We ran r2SCAN+rVV10 on a free-standing (011) film of 4 cation layers cut from monoclinic (P21/c) ZrO2 (bare) (remark: not checked against measurements) and found that its surface stress along the cell's 5.13 Å edge (positive if tensile) is -1.90 N/m, its surface stress perpendicular to the cell's 5.13 Å edge (positive if tensile) is 1.72 N/m and its magnitude of the shear surface stress along the cell's 5.13 Å edge is 0.44 N/m.